Calculated properties

1. an adatom of Ge on free-standing monolayer 2H-WS2: r2SCAN+rVV10 (remark: not checked against measurements) binding energy of the free neutral atom to the sheet (positive if bound) 1.17 eV
2. an adatom of O on free-standing monolayer 2H-MoSe2: r2SCAN+rVV10 (remark: the same atoms are lower as another defect; not checked against measurements) binding energy of the free neutral atom to the sheet (positive if bound) 2.52 eV